First-principles data

crystal & case & theory & remark & result \\
\hline
the gas-phase ligand exchange WBr5 + GeH4 → WHBr4 + GeH3Br & - & ωB97X-D3(BJ) & - & molar reaction entropy ΔrS at T = 298 K and p = 1 bar 25.3 J/(mol K); ΔZPE_rxn 4.3 kJ/mol \\
gas-phase reaction of (1,3-butadiene)(cyclopentadienyl)rhodium with PH3 to form Rh(CH2CHCHCH2)(PH2) and cyclopentadiene & - & ωB97X-D3(BJ) & - & molar reaction entropy ΔrS at T = 298 K and p = 1 bar 43.1 J/(mol K); ΔZPE_rxn 3.0 kJ/mol \\
MoOF4 + SiHCl3 → MoO(SiCl3)F3 + HF (silylation, gas phase) & - & ωB97X-D3(BJ) & - & molar reaction entropy ΔrS at T = 298 K and p = 1 bar -8.4 J/(mol K); ΔZPE_rxn -3.1 kJ/mol \\
gas-phase proton-transfer reaction TiBr4 + CH3OH → Ti(CH3O)Br3 + HBr & - & ωB97X-D3(BJ) & - & molar reaction entropy ΔrS at T = 298 K and p = 1 bar 8.8 J/(mol K) \\
the gas-phase protolysis PtH(CH3)(CO)2 + H2 → PtH2(CO)2 + CH4 & - & ωB97X-D3(BJ) & - & molar reaction entropy ΔrS at T = 298 K and p = 1 bar 13.3 J/(mol K); ΔZPE_rxn 14.3 kJ/mol \\
the gas-phase oxidative addition Ir(hfac)(CO) + CH3OH → IrH(CH3O)(hfac)(CO) & hfac: hexafluoroacetylacetonate & ωB97X-D3(BJ) & - & molar reaction entropy ΔrS at T = 298 K and p = 1 bar -168.4 J/(mol K); ΔZPE_rxn -0.8 kJ/mol \\
gas-phase reaction WF6 + Si(OH)3(Si(OH)3) → W(Si(OH)3)F5 + SiF(OH)3 & second reactant: a molecular model of an oxygen vacancy, which is an Si-Si bond; surface modeled: silica & ωB97X-D3(BJ) & - & molar reaction entropy ΔrS at T = 298 K and p = 1 bar 34.7 J/(mol K); ΔZPE_rxn 0.3 kJ/mol \\
the gas-phase protolysis IrCl3 + H2O2 → Ir(OOH)Cl2 + HCl & - & ωB97X-D3(BJ) & a ground state's spin is unsure & molar reaction entropy ΔrS at T = 298 K and p = 1 bar -21.8 J/(mol K); ΔZPE_rxn -8.1 kJ/mol \\
vapor-phase oxidative addition Rh(Me-amd)(CO)2 + SiH2Cl2 ⟶ Rh(Me-amd)(SiH2Cl)Cl(CO)2 & Me-amd: N,N'-dimethylacetamidinate & ωB97X-D3(BJ) & the path may end in a higher isomer of the product & molar reaction entropy ΔrS at T = 298 K and p = 1 bar -181.2 J/(mol K); ΔZPE_rxn 5.8 kJ/mol \\
the gas-phase addition MoOCl3 + BCl3 → Mo(BCl2O)Cl4 & - & ωB97X-D3(BJ) & - & molar reaction entropy ΔrS at T = 298 K and p = 1 bar -178.8 J/(mol K); ΔZPE_rxn 5.6 kJ/mol \\
the gas-phase protolysis Ru(CH3)Cp(CO)2 + CH3CH2OH → Ru(CH3CH2O)Cp(CO)2 + CH4 & - & ωB97X-D3(BJ) & - & molar reaction entropy ΔrS at T = 298 K and p = 1 bar -32.9 J/(mol K); ΔZPE_rxn -6.5 kJ/mol \\
the gas-phase ligand exchange HfH(CH3O)3 + SiH4 → HfH2(CH3O)2 + SiH3OCH3 & - & ωB97X-D3(BJ) & - & molar reaction entropy ΔrS at T = 298 K and p = 1 bar 36.7 J/(mol K); ΔZPE_rxn 1.0 kJ/mol \\